First-principles data

[PBEsol on HSE06 geometries] ZnO, lithium–silver complex (Li_i–Ag_Zn), charge +1, spin 1/2, about Cs symmetry, nucleus: Li with 3 O at 1.83 to 1.95 Å, 5 Zn at 2.42 to 2.59 Å and 1 Ag at 2.60 Å, part of the defect, 2.6 Å from the atom with the most spin: contact hyperfine coupling to the lithium-7 nucleus = -1.15 MHz, ⁷Li dipolar hyperfine coupling T (A∥ = a_iso + 2T) = -0.55 MHz, CQ(⁷Li) = -0.28 MHz, net unpaired spin inside the atomic Voronoi polyhedron = -0.002 electrons
[DD-PBE0 on HSE06 geometries] GaN, lithium–manganese complex (Li_i–Mn_Ga), charge +1, spin 2, about C1 symmetry, nucleus: Li with 3 N at 1.93 to 1.97 Å, 5 Ga at 2.33 to 2.44 Å and 1 Mn at 2.35 Å, part of the defect, 2.35 Å from the atom with the most spin: contact hyperfine coupling to the lithium-7 nucleus = 1.46 MHz, ⁷Li dipolar hyperfine coupling T (A∥ = a_iso + 2T) = 2.33 MHz, CQ(⁷Li) = -0.17 MHz, net unpaired spin inside the atomic Voronoi polyhedron = 0.024 electrons
[PBEsol on HSE06 geometries] β-Ga2O3, zinc–lithium complex (Zn_Ga–Li_Ga), charge 0, spin 1/2, on the Ga site with 4 O at a mean 1.84 Å and the Ga site with 4 O at a mean 1.84 Å, about C1 symmetry, nucleus: Li with 4 O at 1.85 to 2.11 Å, part of the defect, 1.93 Å from the atom with the most spin: contact hyperfine coupling to the lithium-7 nucleus = -2.42 MHz, ⁷Li dipolar hyperfine coupling T (A∥ = a_iso + 2T) = 1.97 MHz, CQ(⁷Li) = 0.25 MHz, net unpaired spin inside the atomic Voronoi polyhedron = -0.002 electrons